First-principles data

monoclinic Cu3AsSeS3 [Cm]; r2SCAN; incompressibility: 78 GPa
orthorhombic NbSbO4 [Pna2_1]; HSE06; computed min. direct gap: 3.82 eV; computed Eg (with SOC): 3.71 eV [experiment: band gap = 3.12 eV (powder)]
cubic CaLaNi4 [F-43m]; r2SCAN; incompressibility: 104 GPa
orthorhombic KNd2CuS4(001) surface [Cmcm]; r2SCAN; surface energy γ: 0.51 J m-2
Ca4CdO5 [I4/m]; r2SCAN; STH binding energy: 0.33 eV; self-trapped hole level depth: 0.91 eV
orthorhombic LuZnBe(PO4)F4 [Pmma]; r2SCAN; magnetic moment per atom: 0.00 Bohr magnetons per atom
hexagonal BaSiC3(0001) surface [P6/mmm]; r2SCAN; surface energy γ: 0.41 J m-2
orthorhombic K2BaP4 [Cmcm], non-spin-polarized; r2SCAN; density ρ: 2.84 g cm⁻³; cohesive energy per atom: 3.09 eV/atom; electronic DOS g(EF): 0.646 per eV per atom
anti-bixbyite triberyllium dinitride(111) surface; r2SCAN; ionization energy: 4.75 eV
orthorhombic SrReO4 [Cmcm]; r2SCAN; heat of formation: -2.34 eV/atom
trigonal Ti3H(0001) surface [P-3m1]; r2SCAN; work function Φ: 4.42 eV
orthorhombic Cs2LaSmS4 [Pmma]; r2SCAN (remark: 4f moments left out); magnetic moment per atom: 0.00 Bohr magnetons per atom
rhombohedral BeSnF6 [R-3]; r2SCAN; magnetic moment per atom: 0.00 Bohr magnetons per atom
Zr4SeS [P4mm]; r2SCAN; shear modulus: 49 GPa; modulus of elasticity: 126 GPa
rhombohedral Ga3Al4SbAs6(21-34) surface [R3]; r2SCAN; surface energy γ: 0.76 J m-2
GdIn31O48 [P2]; r2SCAN (remark: the magnetic order is undecided); largest atomic magnetic moment: 6.83 μ_B; spontaneous magnetization: 0.08 T; lowest energy among non-FM spin configurations, referenced to FM: 0.0 meV per magnetic atom
hexagonal CaNi2Rh3 [P6/mmm]; r2SCAN; density ρ: 8.34 g cm⁻³; E_hull (compound itself excluded from the hull): 96 meV/atom; cohesive energy per atom: 4.75 eV/atom; electronic DOS g(EF): 1.04 per eV per atom
orthorhombic Cd2Cr3IrS8 [Pmma]; r2SCAN; magnetic moment per atom: 0.00 Bohr magnetons per atom
tetragonal Ti4WSi5As5(001) surface [P4/n]; r2SCAN; surface energy γ: 0.86 J m-2
monoclinic Ta3W12MoN24 [Cm]; r2SCAN; shear modulus: 196 GPa; modulus of elasticity: 477 GPa
Zn3(AsO4)2 [R3], start: r²SCAN; G0W0@r2SCAN; min. Eg^dir (G0W0, r2SCAN start): 5.42 eV; smallest vertical gap minus band gap by single-shot GW on r2SCAN orbitals: 0.00 eV
orthorhombic gadolinium titanium niobate [Pna2_1]; r2SCAN; incompressibility: 165 GPa
orthorhombic Lu2AcS4 [Cmcm]; r2SCAN; V/N: 23.6 Å3/atom
rhombohedral Mn3Co2As5(01-18) surface [R-3m]; r2SCAN; surface energy γ: 0.94 J m-2
trigonal Hf2Au4N [P-3m1], non-spin-polarized; r2SCAN; V/N: 17.1 Å3/atom
hexagonal vanadium disilicide(0001) surface; r2SCAN; surface energy γ: 2.08 J m-2
Sr9Mg4Sb9 [Pbam]; r2SCAN; incompressibility: 35 GPa
hexagonal Tc4Pd3Zn [P-6m2]; r2SCAN; heat of formation: 0.09 eV/atom
trigonal TeSe3 [P3_121]; HSE06; computed energy gap: 1.05 eV
rhombohedral Al3O3N(11-20) surface [R-3m]; r2SCAN; surface energy γ: 2.48 J m-2
tetragonal ordered KIn0.5Ga0.5Te2 [I-42m]; r2SCAN+rVV10; incompressibility: 22 GPa
triclinic Sc23Ga7Sn2O48 [P1]; HSE06; computed energy gap: 2.85 eV